DFT results

P-3m1 Pt2Al3(01-12) with one adsorbed F atom per cell, surface area per cell: 151 Å² by r²SCAN → mean Al-F bond length between added atoms and substrate 1.85 Å